InAlP2 (P-4m2) with Si on 12.5% of the In sites (1.4×10²¹ cm⁻³), ordered alloy, periodic array of neutral dopants, at the undoped r2SCAN lattice, no spin-orbit coupling
functional: TASK on r2SCAN geometries
remark: the same calculation in HSE06 missed its lab check; the band edge that is followed isn't the host's outermost in this method
computed change in E_g on adding as many electrons to the undoped host in jellium: -0.070 eV

MgCl₂(10-14) facet, ligand transfer Cl* + SiI(CH3)3 → I* + SiCl(CH3)3, which hands I to a top Mg atom (originally bonded to 5 Cl), 1.56 nm² cell
functional: transition-state theory on rev-vdW-DF2//r2SCAN+rVV10
remark: r2SCAN+rVV10 missed its lab check on barriers
log10 of the first-order rate constant in s⁻¹ for reaction of the adsorbed reactant at 150 °C: -1.0
log10 of the first-order rate constant in s⁻¹ for reaction of the adsorbed reactant at 250 °C: 1.6
log10 of the first-order rate constant in s⁻¹ for reaction of the adsorbed reactant at 350 °C: 3.3

GeO₂ with an amorphous structure, one H2 molecule, at one cell's bottleneck, in a ring of 8 Ge and 8 O atoms, centred 2.21 Å from the nearest atom of the undisturbed glass, closest contact H to O 2.07 Å
functional: PBE0-D3(BJ) on r2SCAN+rVV10 geometries
remark: not checked against measurements; a learned potential made the glass
bottleneck energy of the easiest permeation path through the glass, relative to the permeant in vacuum: 0.20 eV
E_a for diffusion (highest transition state on the easiest route through the glass vs. the most stable site): 0.36 eV

surface reaction HCOOH_ads → COOH_ads + H_ads on Mo(110) with 10.7 × 10¹⁴ cm⁻² of preadsorbed CO, 1.12 nm² cell
functional: rev-vdW-DF2
remark: this method missed its lab check on clean surfaces' barriers; the barrier may be too high, as the path starts above the reactants' lowest state
forward activation barrier from the adsorbed reactant: 0.88 eV
reverse activation energy relative to the separately adsorbed products: 1.20 eV
ΔE_TS relative to the clean surface (gas-phase reference for both): 1.43 eV

hexagonal ZrB₂ in P6/mmm, no. 191, bismuth incorporated on the zirconium sublattice, rich limits set by the pure elements or spontaneous vacancies, ignoring other compounds
functional: optB86b-vdW on r2SCAN geometries
remark: not checked against measurements; may not be converged with the cell's size
heat of solution of bulk bismuth at the Zr-rich limit: 8.08 eV
heat of solution of bulk bismuth at the B-rich limit: 4.92 eV

amorphous In-Ga-Zn oxide (In:Ga:Zn = 1:1:4), O atom (of those within 4 Å) whose 1s level changes most at an O vacancy (charge +2)
functional: LAK on r2SCAN geometries
remark: such values missed their lab check; a learned potential made the glass; some sites include a lasting rearrangement of the glass
average magnitude of C_Q = e²qQ/h for ¹⁷O across 24 sites: 2.94 MHz
minimum magnitude of the ¹⁷O quadrupolar coupling constant C_Q over 24 sites: 0.94 MHz
highest absolute value of C_Q(¹⁷O) across 24 sites: 5.48 MHz
variability (1 SD) in the magnitude of the ¹⁷O QCC (C_Q) across 24 sites: 1.34 MHz
average magnitude of C_Q = e²qQ/h for ¹⁷O over the 4 sites with a bonding environment of 1 Ga and 3 Zn: 2.58 MHz
mean ¹⁷O abs(C_Q), 5 sites bonded to 1 In, 1 Ga and 1 Zn: 4.54 MHz

amorphous Ga-Zn oxide (Ga:Zn = 2:1), O atom (bonded to 3 Ga and 1 Zn; 3.37 Å from the defect) at interstitial H (charge -1; as a hydroxyl; nearest metals Ga at 2.4 Å, Ga at 2.4 Å, Ga at 2.7 Å, Zn at 2.8 Å and Ga at 3.1 Å)
functional: r2SCAN meta-GGA
remark: not checked against measurements; a learned potential made the glass; metals trap two of the electrons; includes a lasting rearrangement of the glass; without the cell's charged background, about 0.2 eV higher per unit of positive charge; with the core hole its sign may differ
O 1s BE shift (initial state only) vs. mean O BE of the defect-free film: 0.60 eV
initial-state ΔBE(O 1s) vs. the same atom without the defect: 0.28 eV

CH3 adsorbed on Ru(0001) precovered with 2.9 PF3 per nm², 1.02 nm² cell
functional: rev-vdW-DF2
remark: this method missed its lab check on clean surfaces
adsorption energy E_ads (negative = bound): -2.50 eV
change in adsorption energy relative to the clean surface (positive = weaker binding): -0.01 eV